At the LAK on r2SCAN geometries level, an O atom (neighbours Ga at 1.99 Å (which has 4 O), In at 2.16 Å (5 O), In at 2.20 Å (5 O), In at 2.28 Å (4 O); 3.99 Å from the defect) at an O vacancy (charge 0; the missing O was bonded to 3 In; nearest metals In at 1.7 Å, In at 2.0 Å, In at 2.2 Å, In at 3.2 Å and In at 3.3 Å) in amorphous In-Ga oxide (In:Ga = 2:1) (remark: such values missed their lab check; a learned potential made the glass) shows an electric quadrupole coupling constant C_Q of the O-17 nucleus of -3.48 MHz and an asymmetry parameter of the nuclear quadrupole interaction of 0.56.
According to HSE06 on r2SCAN geometries, an O atom (of a hydroxyl; neighbours Ga at 1.91 Å (which has 5 O), In at 2.37 Å (6 O); H at 0.974 Å; 0.97 Å from the defect) at interstitial H (charge +1; as a hydroxyl; nearest metals Ga at 2.3 Å, Ga at 2.6 Å, In at 2.6 Å, In at 3.0 Å and Ga at 3.0 Å) in amorphous In-Ga-Zn-O (In:Ga:Zn = 2:3:1) (remark: such values missed their lab check; a learned potential made the glass; the sign means little, as η is near 1) has an electric quadrupole coupling constant C_Q of the O-17 nucleus of 6.31 MHz and an asymmetry parameter of the nuclear quadrupole interaction of 0.82.
According to LAK on r2SCAN geometries, an O atom (bonded to 1 In, 1 Ga and 2 Zn; 3.80 Å from the defect) at interstitial H (charge +1; as a hydroxyl; nearest metals Zn at 2.5 Å, Zn at 2.5 Å, Ga at 2.5 Å, In at 2.7 Å and In at 3.2 Å) in amorphous In-Ga-Zn-O (In:Ga:Zn = 2:1:2) (remark: such values missed their lab check; a learned potential made the glass) has an electric quadrupole coupling constant C_Q of the O-17 nucleus of -2.77 MHz.
At the HSE06 on r2SCAN geometries level, an O atom (bonded to 4 Zn; 3.94 Å from the defect) at an O vacancy (charge +2; the missing O was bonded to 4 Zn; nearest metals Zn at 1.7 Å, Zn at 2.4 Å, Zn at 2.7 Å, Zn at 2.9 Å and In at 3.1 Å) in non-crystalline In-Zn oxide of metal composition In:Zn = 1:5 (remark: such values missed their lab check; a learned potential made the glass; includes a lasting rearrangement of the glass) shows an electric quadrupole coupling constant C_Q of the O-17 nucleus of -3.85 MHz.
According to HSE06 on r2SCAN geometries, an O atom (bonded to 2 In and 1 Ga; 2.26 Å from the defect) at an O vacancy holding one H (charge -1; as H on metal; the missing O was bonded to 3 In; nearest metals In at 1.7 Å, In at 1.8 Å, In at 2.2 Å, Zn at 3.1 Å and In at 3.2 Å) in InGaZnO$_{4}$ in the amorphous phase (remark: such values missed their lab check; a learned potential made the glass; it may ionize in a larger cell; metals trap two of the electrons, and in HSE06 such forms are almost never as stable as charge +1) has an electric quadrupole coupling constant C_Q of the O-17 nucleus of 6.91 MHz.
At the HSE06 on r2SCAN geometries level, an O atom (bonded to 2 In and 2 Zn at 1.99 to 2.29 Å) in non-crystalline In-Zn oxide of metal composition In:Zn = 1:2 (non-defective cell, melt-quench realization 6) (remark: such values missed their lab check; a learned potential made the glass; the sign means little, as η is near 1) shows an electric quadrupole coupling constant C_Q of the O-17 nucleus of 0.94 MHz.
According to LAK on r2SCAN geometries, an O atom (bonded to 3 In; 3.98 Å from the defect) at interstitial H (charge -1; as H on metal; nearest metals In at 1.8 Å, In at 3.1 Å, In at 3.4 Å, In at 3.5 Å and In at 3.5 Å) in amorphous In-Ga-Zn oxide (In:Ga:Zn = 4:1:1) (remark: such values missed their lab check; a learned potential made the glass; usually not the lowest form at this charge) has an electric quadrupole coupling constant C_Q of the O-17 nucleus of 4.65 MHz.
According to r²SCAN, an O atom (bonded to 1 In, 1 Ga and 2 Zn; 3.01 Å from the defect) at an O vacancy (charge 0; the missing O was bonded to 2 In and 1 Ga; nearest metals In at 1.3 Å, In at 1.8 Å, Ga at 2.9 Å, Zn at 3.3 Å and Zn at 3.5 Å) in amorphous In-Ga-Zn-O (In:Ga:Zn = 1:3:2) (remark: such values missed their lab check; a learned potential made the glass) has an electric quadrupole coupling constant C_Q of the O-17 nucleus of -3.65 MHz and an asymmetry parameter of the nuclear quadrupole interaction of 0.65.
At the HSE06 on r2SCAN geometries level, an O atom (bonded to 1 In and 2 Ga at 1.90 to 2.08 Å) in non-crystalline In-Ga oxide of metal composition In:Ga = 3:1 (non-defective cell, melt-quench realization 7) (remark: such values missed their lab check; a learned potential made the glass) shows an electric quadrupole coupling constant C_Q of the O-17 nucleus of 5.20 MHz.
At the LAK on r2SCAN geometries level, an O atom (bonded to 4 Zn; 2.52 Å from the defect) at an O vacancy (charge 0; the missing O was bonded to 1 Ga and 2 Zn; nearest metals Zn at 1.3 Å, Ga at 1.6 Å, Ga at 2.8 Å, Zn at 2.9 Å and Zn at 3.4 Å) in amorphous In-Ga-Zn oxide (In:Ga:Zn = 1:3:6) (remark: such values missed their lab check; a learned potential made the glass) shows an electric quadrupole coupling constant C_Q of the O-17 nucleus of 2.06 MHz.
At the HSE06 on r2SCAN geometries level, an O atom (bonded to 4 In; 3.03 Å from the defect) at interstitial H (charge +1; as a hydroxyl; nearest metals In at 2.6 Å, In at 2.6 Å, In at 2.6 Å, In at 2.8 Å and In at 3.4 Å) in non-crystalline In-Zn oxide of metal composition In:Zn = 5:1 (remark: such values missed their lab check; a learned potential made the glass; the sign means little, as η is near 1) shows an electric quadrupole coupling constant C_Q of the O-17 nucleus of -1.23 MHz.
At the r²SCAN level, an O atom (bonded to 2 In and 1 Zn; 2.70 Å from the defect) at an O vacancy holding two H (charge 0; as two H on metals; the missing O was bonded to 3 In and 1 Zn; nearest metals In at 2.1 Å, In at 2.1 Å, Zn at 2.3 Å, In at 2.5 Å and Zn at 2.9 Å) in amorphous In-Ga-Zn-O (In:Ga:Zn = 3:1:1) (remark: such values missed their lab check; a learned potential made the glass) shows an electric quadrupole coupling constant C_Q of the O-17 nucleus of 5.62 MHz and an asymmetry parameter of the nuclear quadrupole interaction of 0.14.
At the HSE06 on r2SCAN geometries level, an O atom (bonded to 1 In and 2 Zn; 2.81 Å from the defect) at interstitial H (charge -1; as H on metal; nearest metals Zn at 1.7 Å, Ga at 1.7 Å, Zn at 2.6 Å, Ga at 3.2 Å and In at 3.3 Å) in amorphous In-Ga-Zn-O (In:Ga:Zn = 1:1:2) (remark: such values missed their lab check; a learned potential made the glass; usually not the lowest form at this charge; includes a lasting rearrangement of the glass) shows an electric quadrupole coupling constant C_Q of the O-17 nucleus of -2.32 MHz.
At the HSE06 on r2SCAN geometries level, an O atom (bonded to 3 In at 2.04 to 2.10 Å) in amorphous In-Ga-Zn-O (In:Ga:Zn = 3:2:1) (non-defective cell, melt-quench realization 3) (remark: such values missed their lab check; a learned potential made the glass) shows an electric quadrupole coupling constant C_Q of the O-17 nucleus of 5.81 MHz.
According to r²SCAN, an O atom (bonded to 3 Ga at 1.86 to 2.08 Å) in non-crystalline In-Ga oxide of metal composition In:Ga = 1:5 (non-defective cell, melt-quench realization 5) (remark: such values missed their lab check; a learned potential made the glass) has an electric quadrupole coupling constant C_Q of the O-17 nucleus of 3.97 MHz and an asymmetry parameter of the nuclear quadrupole interaction of 0.27.
According to r²SCAN, an O atom (bonded to 1 In and 2 Zn; 3.79 Å from the defect) at interstitial H (charge -1; as a hydroxyl; nearest metals Zn at 2.5 Å, Zn at 2.6 Å, In at 2.7 Å, In at 2.8 Å and In at 2.9 Å) in non-crystalline In-Zn oxide of metal composition In:Zn = 2:1 (remark: such values missed their lab check; a learned potential made the glass; metals trap two of the electrons, and in HSE06 such forms are almost never as stable as charge +1; includes a lasting rearrangement of the glass) has an electric quadrupole coupling constant C_Q of the O-17 nucleus of -2.43 MHz and an asymmetry parameter of the nuclear quadrupole interaction of 0.23.
At the HSE06 on r2SCAN geometries level, an O atom (bonded to 2 Ga and 2 Zn; 3.19 Å from the defect) at an O vacancy (charge 0; the missing O was bonded to 1 Ga and 2 Zn; nearest metals Ga at 1.5 Å, Zn at 1.5 Å, Zn at 2.2 Å, Zn at 3.2 Å and Zn at 3.6 Å) in non-crystalline Ga-Zn oxide of metal composition Ga:Zn = 1:5 (remark: such values missed their lab check; a learned potential made the glass) shows an electric quadrupole coupling constant C_Q of the O-17 nucleus of -1.99 MHz.
At the HSE06 on r2SCAN geometries level, an O atom (bonded to 3 In and 1 Ga at 2.01 to 2.38 Å) in amorphous In-Ga-Zn-O (In:Ga:Zn = 10:1:1) (non-defective cell, melt-quench realization 7) (remark: such values missed their lab check; a learned potential made the glass) shows an electric quadrupole coupling constant C_Q of the O-17 nucleus of -2.90 MHz.
At the HSE06 on r2SCAN geometries level, an O atom (bonded to 2 In, 1 Ga and 1 Zn; 2.82 Å from the defect) at an O vacancy (charge 0; the missing O was bonded to 3 In; nearest metals In at 1.9 Å, In at 2.0 Å, In at 2.6 Å, Ga at 2.7 Å and Ga at 3.2 Å) in amorphous In-Ga-Zn-O (In:Ga:Zn = 2:1:3) (remark: such values missed their lab check; a learned potential made the glass) shows an electric quadrupole coupling constant C_Q of the O-17 nucleus of 1.50 MHz.
At the r²SCAN level, an O atom (bonded to 1 In, 2 Ga and 1 Zn at 1.93 to 2.27 Å) in amorphous In-Ga-Zn-O (In:Ga:Zn = 1:4:1) (non-defective cell, melt-quench realization 4) (remark: such values missed their lab check; a learned potential made the glass) shows an electric quadrupole coupling constant C_Q of the O-17 nucleus of 2.39 MHz and an asymmetry parameter of the nuclear quadrupole interaction of 0.65.
According to HSE06 on r2SCAN geometries, an O atom (bonded to 2 In and 1 Ga; 2.84 Å from the defect) at an O vacancy with one H 2.1 Å away (charge -1; as H on metal; the missing O was bonded to 2 In and 1 Ga; the metals nearest to the vacant site are Ga at 1.5 Å, In at 1.7 Å, In at 2.3 Å, Ga at 3.8 Å and In at 3.9 Å) in amorphous In-Ga-Zn-O (In:Ga:Zn = 2:1:1) (remark: such values missed their lab check; a learned potential made the glass; metals trap two of the electrons, and in HSE06 such forms are almost never as stable as charge +1) has an electric quadrupole coupling constant C_Q of the O-17 nucleus of 5.84 MHz.
According to HSE06 on r2SCAN geometries, an O atom (bonded to 2 Ga and 1 Zn; 2.62 Å from the defect) at interstitial H (charge -1; as a hydroxyl; nearest metals Ga at 2.5 Å, Ga at 2.6 Å, Zn at 2.6 Å, Zn at 2.9 Å and Zn at 3.4 Å) in non-crystalline Ga-Zn oxide of metal composition Ga:Zn = 1:1 (remark: such values missed their lab check; a learned potential made the glass; metals trap two of the electrons; includes a lasting rearrangement of the glass) has an electric quadrupole coupling constant C_Q of the O-17 nucleus of 6.14 MHz.
According to HSE06 on r2SCAN geometries, an O atom (bonded to 3 In and 1 Zn; 2.68 Å from the defect) at an O vacancy with one H 3.7 Å away (charge +1; as H on metal; the missing O was bonded to 3 In and 1 Zn; the metals nearest to the vacant site are Zn at 1.6 Å, In at 2.1 Å, In at 2.6 Å, Zn at 3.0 Å and In at 3.0 Å) in amorphous In-Ga-Zn oxide (In:Ga:Zn = 5:1:3) (remark: such values missed their lab check; a learned potential made the glass) has an electric quadrupole coupling constant C_Q of the O-17 nucleus of 1.82 MHz.
At the LAK on r2SCAN geometries level, an O atom (bonded to 2 Ga and 1 Zn; 2.53 Å from the defect) at interstitial H (charge +1; as a hydroxyl; nearest metals Ga at 2.3 Å, Ga at 2.4 Å, Ga at 2.6 Å, Zn at 2.6 Å and Zn at 3.0 Å) in non-crystalline Ga-Zn oxide of metal composition Ga:Zn = 2:1 (remark: such values missed their lab check; a learned potential made the glass) shows an electric quadrupole coupling constant C_Q of the O-17 nucleus of 3.98 MHz.
At the r²SCAN level, an O atom (bonded to 1 In and 2 Ga at 1.83 to 2.09 Å) in non-crystalline In-Ga oxide of metal composition In:Ga = 1:2 (non-defective cell, melt-quench realization 4) (remark: such values missed their lab check; a learned potential made the glass) shows an electric quadrupole coupling constant C_Q of the O-17 nucleus of 4.85 MHz and an asymmetry parameter of the nuclear quadrupole interaction of 0.22.
According to r²SCAN, an O atom (bonded to 4 In; 2.81 Å from the defect) at an O vacancy with one H 3.7 Å away (charge -1; as H on metal; the missing O was bonded to 2 In and 2 Zn; the metals nearest to the vacant site are Zn at 1.8 Å, In at 2.0 Å, Zn at 2.3 Å, In at 2.7 Å and In at 3.4 Å) in amorphous In-Ga-Zn-O (In:Ga:Zn = 5:1:6) (remark: such values missed their lab check; a learned potential made the glass; it may ionize in a larger cell; metals trap two of the electrons, and in HSE06 such forms are almost never as stable as charge +1) has an electric quadrupole coupling constant C_Q of the O-17 nucleus of 4.44 MHz and an asymmetry parameter of the nuclear quadrupole interaction of 0.26.
At the LAK on r2SCAN geometries level, an O atom (bonded to 3 Ga; 2.56 Å from the defect) at an O vacancy with one H 2.2 Å away (charge -1; as H on metal; the missing O was bonded to 2 Ga and 1 Zn; the metals nearest to the vacant site are Ga at 1.6 Å, Ga at 1.7 Å, Zn at 2.4 Å, Ga at 3.0 Å and Ga at 3.1 Å) in amorphous Ga-Zn oxide (Ga:Zn = 5:1) (remark: such values missed their lab check; a learned potential made the glass; metals trap two of the electrons) shows an electric quadrupole coupling constant C_Q of the O-17 nucleus of 4.38 MHz.
According to LAK on r2SCAN geometries, an O atom (bonded to 3 In and 1 Zn; 2.58 Å from the defect) at an O vacancy with one H 2.2 Å away (charge -1; as H on metal; the missing O was bonded to 2 In and 1 Zn; the metals nearest to the vacant site are In at 1.6 Å, In at 1.8 Å, Zn at 2.3 Å, In at 3.2 Å and In at 3.3 Å) in non-crystalline In-Zn oxide of metal composition In:Zn = 1:1 (remark: such values missed their lab check; a learned potential made the glass; the structure isn't a minimum in HSE06; it may ionize in a larger cell; metals trap two of the electrons, and in HSE06 such forms are almost never as stable as charge +1) has an electric quadrupole coupling constant C_Q of the O-17 nucleus of -1.24 MHz.
At the r²SCAN level, an O atom (bonded to 3 In and 1 Ga; 2.79 Å from the defect) at interstitial H (charge -1; as a hydroxyl; nearest metals Ga at 2.4 Å, In at 2.5 Å, In at 2.6 Å, Ga at 3.1 Å and In at 3.2 Å) in non-crystalline In-Ga oxide of metal composition In:Ga = 1:1 (remark: such values missed their lab check; a learned potential made the glass; metals trap two of the electrons, and in HSE06 such forms are almost never as stable as charge +1; includes a lasting rearrangement of the glass) shows an electric quadrupole coupling constant C_Q of the O-17 nucleus of 2.51 MHz and an asymmetry parameter of the nuclear quadrupole interaction of 0.33.
At the LAK on r2SCAN geometries level, an O atom (bonded to 3 In and 1 Zn; 3.31 Å from the defect) at an O vacancy with one H 2.3 Å away (charge -1; as H on metal; the missing O was bonded to 3 In and 1 Ga; the metals nearest to the vacant site are Ga at 1.8 Å, In at 2.1 Å, In at 2.3 Å, In at 2.7 Å and Zn at 3.0 Å) in amorphous In-Ga-Zn oxide (In:Ga:Zn = 3:1:2) (remark: such values missed their lab check; a learned potential made the glass; the structure isn't a minimum in HSE06; it may ionize in a larger cell; metals trap two of the electrons, and in HSE06 such forms are almost never as stable as charge +1) shows an electric quadrupole coupling constant C_Q of the O-17 nucleus of 2.68 MHz.
At the LAK on r2SCAN geometries level, an O atom (bonded to 1 In and 2 Ga; 3.30 Å from the defect) at an O vacancy holding one H (charge +1; as H on metal; the missing O was bonded to 1 In and 2 Ga; nearest metals Ga at 1.7 Å, In at 2.7 Å, Ga at 2.9 Å, Ga at 3.0 Å and Zn at 3.1 Å) in amorphous In-Ga-Zn oxide (In:Ga:Zn = 1:2:1) (remark: such values missed their lab check; a learned potential made the glass) shows an electric quadrupole coupling constant C_Q of the O-17 nucleus of 4.04 MHz.